Calculated properties

Na19Sm13Bi8O40 [P1]
functional: r²SCAN+rVV10, quasi-harmonic to first order
mean linear thermal expansion at 300 K by r2SCAN: 5.7 10⁻⁶/K
mean linear thermal expansion from 300 to 1000 K by r2SCAN: 6.4 10⁻⁶/K
mean Grüneisen parameter at 300 K by r2SCAN: 0.48
thermal pressure coefficient at 300 K by r2SCAN: 1.15 MPa/K

molybdenum monocarbide (MoC) [I4₁md]
functional: r²SCAN, quasi-harmonic to first order
mean linear thermal expansion at 300 K by r2SCAN: 4.0 10⁻⁶/K
mean linear thermal expansion from 300 to 1000 K by r2SCAN: 5.1 10⁻⁶/K
mean Grüneisen parameter at 300 K by r2SCAN: 1.51
thermal pressure coefficient at 300 K by r2SCAN: 4.27 MPa/K
experimental value: MoC (phase not stated): linear thermal expansion coefficient 5.67 10⁻⁶/K (298 to 1273 K)

zircon-type tantalum borate
functional: r²SCAN, quasi-harmonic to first order
mean linear thermal expansion at 300 K by r2SCAN: 3.1 10⁻⁶/K
mean linear thermal expansion from 300 to 1000 K by r2SCAN: 4.6 10⁻⁶/K
mean Grüneisen parameter at 300 K by r2SCAN: 0.95
thermal pressure coefficient at 300 K by r2SCAN: 2.63 MPa/K

tetragonal cesium azide [I4/mcm]
functional: r²SCAN, quasi-harmonic to first order
mean linear thermal expansion at 300 K by r2SCAN: 42.0 10⁻⁶/K
mean Grüneisen parameter at 300 K by r2SCAN: 1.55
thermal pressure coefficient at 300 K by r2SCAN: 2.14 MPa/K
thermal expansion along a at 300 K by r2SCAN: 37.3 10⁻⁶/K
thermal expansion along b at 300 K by r2SCAN: 37.3 10⁻⁶/K
thermal expansion along c at 300 K by r2SCAN: 51.3 10⁻⁶/K

NaCl-type magnesium selenide
functional: r²SCAN, quasi-harmonic to first order
mean linear thermal expansion at 300 K by r2SCAN: 17.4 10⁻⁶/K
mean linear thermal expansion from 300 to 1000 K by r2SCAN: 18.1 10⁻⁶/K
mean Grüneisen parameter at 300 K by r2SCAN: 1.78
thermal pressure coefficient at 300 K by r2SCAN: 3.37 MPa/K

Th₃Ga₂S₂ [R3̄m]
functional: r²SCAN, quasi-harmonic to first order
mean linear thermal expansion at 300 K by r2SCAN: 9.7 10⁻⁶/K
mean linear thermal expansion from 300 to 1000 K by r2SCAN: 10.2 10⁻⁶/K
mean Grüneisen parameter at 300 K by r2SCAN: 1.83
thermal pressure coefficient at 300 K by r2SCAN: 3.14 MPa/K

HfTi₄As₃ [Pnma]
functional: r²SCAN, quasi-harmonic to first order
mean linear thermal expansion at 300 K by r2SCAN: 9.9 10⁻⁶/K
mean linear thermal expansion from 300 to 1000 K by r2SCAN: 10.5 10⁻⁶/K
mean Grüneisen parameter at 300 K by r2SCAN: 1.78
thermal pressure coefficient at 300 K by r2SCAN: 4.20 MPa/K
thermal expansion along a at 300 K by r2SCAN: 17.5 10⁻⁶/K
thermal expansion along b at 300 K by r2SCAN: 5.4 10⁻⁶/K

FLiBe (Li₂BeF₄) [Fd3̄m]
functional: r²SCAN+rVV10, quasi-harmonic to first order
mean linear thermal expansion at 300 K by r2SCAN: 22.1 10⁻⁶/K
mean Grüneisen parameter at 300 K by r2SCAN: 1.48
thermal pressure coefficient at 300 K by r2SCAN: 5.51 MPa/K